Simulation summary

| Crystal | Symmetry | Functional | Remark | Result |
|---|---|---|---|---|
| CoMoN$_3$Sr | P2$_1$/c | r²SCAN | - | atomic volume 14.4 Å³ per atom |
| Al$_2$Ir$_3$Mn$_2$ | I4/mmm | r²SCAN | - | E$_f$ -0.76 eV per atom |
| Mn2NF | Cmmm | r²SCAN | the magnetic order is undecided | magnetic moment 0.09 μB/atom |
| CMo$_4$Ta | P4/nmm | r²SCAN | - | theoretical density 11.20 g/cm^3; ΔE vs. competing phases 13 meV atom⁻¹; energy of cohesion 6.57 eV per atom; D(E$_F$) 0.50 per eV per atom |
| Li3Co5Pt8 | P4/mmm | r²SCAN | - | atomic volume 13.4 Å³ per atom |
| C$_2$N$_7$Nb$_3$Zr$_6$ | R-3m | r²SCAN | - | shear modulus of elasticity 174 GPa; Young's modulus 432 GPa |
| KBaNiIrO6 | C2/m | r²SCAN | - | E$_f$ -1.55 eV per atom |
| Ni$_2$O$_5$Sc$_2$ | P-1 | r2SCAN+U | - | atomic volume 10.2 Å³ per atom |
| Y2IrO5 | P212121 | r²SCAN | - | E$_f$ -2.67 eV per atom |
| LiCuMn3Se4 | P-43m | HSE06 | - | maximum on-site magnetic moment 4.40 Bohr magnetons; magnetization 0.00 T; FM stabilisation energy against the most favourable competing order -65 meV per magnetic atom |
| Bi$_2$IrTe$_6$V | R-3m | r2SCAN+rVV10 | - | theoretical density 8.27 g/cm^3; ΔE vs. competing phases 78 meV atom⁻¹; energy of cohesion 3.56 eV per atom; D(E$_F$) 0.31 per eV per atom |
| Hf$_2$Mn$_3$Zr$_2$ | P6/mmm | r²SCAN | - | maximum on-site magnetic moment 3.36 Bohr magnetons; magnetization 0.21 T; Fermi-level spin polarization magnitude 4 %; FM stabilisation energy against the most favourable competing order -195 meV per magnetic atom |